| formula | symmetry | method | remark | bulk modulus [GPa] |
|---|---|---|---|---|
| Cd3ZnTe3Se | Cm | Stillinger-Weber (force field) | - | 48 |
| InAl4Sb5 | I-4 | DFT-PBEsol | - | 52 |
| RuCaO3 | R-3c, rhombohedral | DFT-r2SCAN | doubtful | 196 |
| CoAgCu2 | R3m | EAM (force field) | - | 128 |
| Al2In2As3Sb | Amm2, orthorhombic | PET-MAD-S 1.6+D3(BJ) (machine-learned potential) | - | 60 |
| CuTi6Te2 | P-62m, hexagonal | DFT-PBEsol | - | 128 |
| HgMg2O3 | C2/m, monoclinic | MACE-MPA-0+D3(BJ) (machine-learned potential) | - | 130 |
| Sc4CSe3 | Cmmm, orthorhombic | PET-MAD-S 1.6 (machine-learned potential) | - | 89 |
| TaNb2CrN2 | P4/nmm | MACE-MPA-0 (machine-learned potential) | - | 290 |
| Zr3PtPd2Al3 | P-62m | DFT-PBEsol | - | 152 |
| InAg2Sr2 | P4/mbm, tetragonal | DFT-PBEsol | - | 38 |
| La2Zn2SiGe | C2221 | DFT-PBEsol | - | 80 |
| In3AuTi4 | P4/mmm, tetragonal | DFT-PBEsol | - | 117 |
| Sr8BaAs6 | R-3, rhombohedral | DFT-PBEsol | - | 34 |
| TaV2N3 | R32 | DFT-PBEsol | - | 355 |
| Cu3Ni3Ti2 | R32, rhombohedral | DFT-PBEsol | - | 182 |
| Pb5SrTe6 | P-31m, trigonal | SevenNet-l3i5 (machine-learned potential) | - | 35 |
| AuRhIrLa2 | Pm, monoclinic | DFT-r2SCAN | - | 87 |
| chalcopyrite SnCdAs2 | - | DFT-PBEsol | - | 56 |
| AgNi2IrO6 | R3, rhombohedral | MACE-MPA-0 (machine-learned potential) | - | 145 |
| CdZnGeO4 | Cm | DFT-PBEsol | - | 152 |
| GaLa2Te | Cmcm, orthorhombic | DFT-PBEsol | - | 56 |
| Sn4PtIrCaSr | Amm2, orthorhombic | DFT-PBEsol | - | 72 |
| LaYRuCu | F-43m | DFT-PBEsol | - | 91 |
| Ga2InTe3 | C2/m, monoclinic | PET-OMAD-S+D3(BJ) (machine-learned potential) | - | 31 |
| InSc2Y3N6 | Pmm2, orthorhombic | DFT-PBEsol | - | 182 |
| NiCo2Fe6Mn6 | Cm, monoclinic | MEAM (force field) | - | 164 |
| Na4Cd4As3P | P-43m | PET-MAD-S 1.6 (machine-learned potential) | - | 45 |
| Cu2SiTe4 | I-42m, tetragonal | DFT-PBEsol | - | 38 |
| HfSc3Mg2 | P4/mmm, tetragonal | DFT-PBEsol | - | 58 |
| In8AuAg3 | P422, tetragonal | SG4 | - | 71 |
| ZnMn2C | R3m, rhombohedral | DFT-PBEsol | - | 162 |